| Formula | Space group | Theory | Optical absorption edge taken at α = 1 μm⁻¹ [eV] |
|---|---|---|---|
| CdZnSe2 | P-4m2 | r2SCAN with independent particles and HSE06's gap, where absorption reaches 1 per μm | 1.82 |